First-principles data

Ru substituting for Si at the (110) twin boundary in MnP-type NiSi, substituting for Si 3.3 Å from the boundary plane, one solute atom per 0.68 nm²
functional: r²SCAN
remark: not checked against measurements
solute binding energy relative to a substitutional site in bulk NiSi, negative if bound: -0.42 eV